{"formula": "rhombohedrally stacked H-MoTe₂ bilayer (AbA/BcB from bottom to top)", "case": "sites lettered from the bottom, anions in capitals, doped by two symmetric gates, carriers at 300 K, atoms held fixed, steps are vacuum above minus below, each extrapolated to the plane midway between the outermost atoms", "xc": "LDA", "remark": "the same calculation in r2SCAN+rVV10 missed its lab check", "potential step at a hole density of 3×10¹³ cm⁻² [mV]": -54.5, "potential step at a hole density of 1×10¹³ cm⁻² [mV]": -64.9, "potential step at a hole density of 0.3×10¹³ cm⁻² [mV]": -68.1, "potential step at charge neutrality [mV]": -69.4, "electrostatic potential jump at a sheet electron density of 0.3×10¹³ cm⁻² [mV]": -65.7, "electrostatic potential jump at a sheet electron density of 1×10¹³ cm⁻² [mV]": -57.9}
{"formula": "4-layer WS₂ nanosheet with AbA–BcB–AbA–BcB interlayer registry", "case": "sites lettered from the bottom, anions in capitals, doped by two symmetric gates, carriers at 300 K, atoms held fixed, steps are vacuum above minus below, each extrapolated to the plane midway between the outermost atoms", "xc": "rev-vdW-DF2 with spin-orbit coupling", "remark": "the same calculation in r2SCAN+rVV10 missed its lab check", "potential step at a hole density of 3×10¹³ cm⁻² [mV]": -55.3, "potential step at a hole density of 1×10¹³ cm⁻² [mV]": -65.1, "potential step at a hole density of 0.3×10¹³ cm⁻² [mV]": -63.0, "potential step at charge neutrality [mV]": -60.5, "electrostatic potential jump at a sheet electron density of 0.3×10¹³ cm⁻² [mV]": -61.1, "electrostatic potential jump at a sheet electron density of 1×10¹³ cm⁻² [mV]": -55.2}
{"formula": "a 3-layer stack of InSe in AbbA BccB CaaC stacking", "case": "sites lettered from the bottom, anions in capitals, doped by two symmetric gates, carriers at 300 K, atoms held fixed, steps are vacuum above minus below, each extrapolated to the plane midway between the outermost atoms", "xc": "rev-vdW-DF2", "remark": "the same calculation in r2SCAN+rVV10 missed its lab check", "potential step at a hole density of 3×10¹³ cm⁻² [mV]": -15.1, "potential step at a hole density of 1×10¹³ cm⁻² [mV]": -15.5, "potential step at a hole density of 0.3×10¹³ cm⁻² [mV]": -15.8, "potential step at charge neutrality [mV]": -15.9, "electrostatic potential jump at a sheet electron density of 0.3×10¹³ cm⁻² [mV]": -18.3, "electrostatic potential jump at a sheet electron density of 1×10¹³ cm⁻² [mV]": -22.5}
{"formula": "H-type MoS₂/WS₂ heterobilayer with AbA/CbC stacking (bottom/top)", "case": "sites lettered from the bottom, anions in capitals, strained to a common lattice, doped by two symmetric gates, carriers at 300 K, atoms held fixed, steps are vacuum above minus below, each extrapolated to the plane midway between the outermost atoms", "xc": "rev-vdW-DF2 with spin-orbit coupling", "remark": "the same calculation in r2SCAN+rVV10 missed its lab check", "potential step at a hole density of 3×10¹³ cm⁻² [mV]": 84.1, "potential step at a hole density of 1×10¹³ cm⁻² [mV]": 52.2, "potential step at a hole density of 0.3×10¹³ cm⁻² [mV]": 39.1, "potential step at charge neutrality [mV]": 33.1, "electrostatic potential jump at a sheet electron density of 0.3×10¹³ cm⁻² [mV]": 57.9, "electrostatic potential jump at a sheet electron density of 1×10¹³ cm⁻² [mV]": 101.6}
{"formula": "an antiparallel bilayer of MoSe2 on WSe2 in AbA BaB stacking", "case": "sites lettered from the bottom, anions in capitals, strained to a common lattice, doped by two symmetric gates, carriers at 300 K, atoms held fixed, steps are vacuum above minus below, each extrapolated to the plane midway between the outermost atoms", "xc": "rev-vdW-DF2", "remark": "the same calculation in r2SCAN+rVV10 missed its lab check", "potential step at a hole density of 3×10¹³ cm⁻² [mV]": -90.0, "potential step at a hole density of 1×10¹³ cm⁻² [mV]": -58.0, "potential step at a hole density of 0.3×10¹³ cm⁻² [mV]": -45.3, "potential step at charge neutrality [mV]": -39.6, "electrostatic potential jump at a sheet electron density of 0.3×10¹³ cm⁻² [mV]": -49.9, "electrostatic potential jump at a sheet electron density of 1×10¹³ cm⁻² [mV]": -71.7}
{"formula": "parallel-stacked 3-layer MoS₂ with an AbA BcB AbA sequence", "case": "sites lettered from the bottom, anions in capitals, doped by two symmetric gates, carriers at 300 K, atoms held fixed, steps are vacuum above minus below, each extrapolated to the plane midway between the outermost atoms", "xc": "rev-vdW-DF2", "remark": "the same calculation in r2SCAN+rVV10 missed its lab check", "potential step at a hole density of 3×10¹³ cm⁻² [mV]": 0.0, "potential step at a hole density of 1×10¹³ cm⁻² [mV]": 0.0, "potential step at a hole density of 0.3×10¹³ cm⁻² [mV]": 0.0, "potential step at charge neutrality [mV]": 0.0, "electrostatic potential jump at a sheet electron density of 0.3×10¹³ cm⁻² [mV]": 0.0, "electrostatic potential jump at a sheet electron density of 1×10¹³ cm⁻² [mV]": 0.0}
{"formula": "parallel-stacked bilayer MoSe₂ in AbA BcB registry", "case": "sites lettered from the bottom, anions in capitals, doped by two symmetric gates, carriers at 300 K, atoms held fixed, steps are vacuum above minus below, each extrapolated to the plane midway between the outermost atoms", "xc": "rev-vdW-DF2", "remark": "the same calculation in r2SCAN+rVV10 missed its lab check", "potential step at a hole density of 3×10¹³ cm⁻² [mV]": -41.6, "potential step at a hole density of 1×10¹³ cm⁻² [mV]": -50.0, "potential step at a hole density of 0.3×10¹³ cm⁻² [mV]": -53.2, "potential step at charge neutrality [mV]": -54.6, "electrostatic potential jump at a sheet electron density of 0.3×10¹³ cm⁻² [mV]": -50.9, "electrostatic potential jump at a sheet electron density of 1×10¹³ cm⁻² [mV]": -43.1}
{"formula": "a bilayer of MoSSe (S-Mo-Se from the bottom) on MoSSe (Se-Mo-S from the bottom) in AbA BcB stacking", "case": "sites lettered from the bottom, anions in capitals, doped by two symmetric gates, carriers at 300 K, atoms held fixed, steps are vacuum above minus below, each extrapolated to the plane midway between the outermost atoms", "xc": "rev-vdW-DF2", "remark": "the same calculation in r2SCAN+rVV10 missed its lab check", "potential step at a hole density of 3×10¹³ cm⁻² [mV]": -63.6, "potential step at a hole density of 1×10¹³ cm⁻² [mV]": -71.4, "potential step at a hole density of 0.3×10¹³ cm⁻² [mV]": -74.3, "potential step at charge neutrality [mV]": -75.6, "electrostatic potential jump at a sheet electron density of 0.3×10¹³ cm⁻² [mV]": -67.6, "electrostatic potential jump at a sheet electron density of 1×10¹³ cm⁻² [mV]": -52.9}